DFT results

DFT-HSE06 predicts that tetragonal Al2 Mg1 Se4 (I-42m) has a mean electron mass of 0.21 electron masses.
DFT-r2SCAN predicts that orthorhombic Hg1 Te3 Zn2 (Imm2) has a mean electron mass of 0.07 electron masses.